Compound & Space group & Method & Magnon bandwidth from energy mapping [meV] & θ_CW (fit to energies of magnetic configurations) [K] & Spin-wave stiffness D from energy mapping [meV Å²] \\
\hline
cubic Ca1 Cd1 Cr4 Te8 & #216 & r2SCAN fit to orders & 111 & 426 & 137 \\